ωB97X-D3(BJ) run on gaseous Ru(PF3)2, name: bis(trifluorophosphine)ruthenium (remark: a ground state's spin is unsure) finished: Ru-P distance (center to ligand) = 2.156 Å, P-Ru-P angle = 96 degrees
ωB97X-D3(BJ) run on gaseous Ru(PMe3)⁻, doublet, anion of: (trimethylphosphine)ruthenium finished: Ru-P distance = 2.117 Å